Task: estimate the r²SCAN+rVV10 result for thiophene adsorbed on bare NiAl(110) (molecular adsorbate, areal density 1.08 nm⁻²).
Answer: shortest S_ads–Ni_surf bond distance 2.20 Å, shortest C_ads–Ni_surf bond distance 2.09 Å, shortest C_ads–Al_surf bond distance 2.04 Å, maximum adsorption-induced S–C bond length change 0.120 Å, largest change in carbon-carbon bond length on adsorption 0.116 Å and maximum adsorption-induced C–H bond length change 0.013 Å

Q: What does RPBE give for H2S on clean Ni(100) (molecular adsorbate, areal density 1.04 nm⁻²) (remark: at best metastable, as a reacted form is lower in r2SCAN+rVV10)?
A: The shortest S_ads–Ni_surf bond distance is 2.19 Å.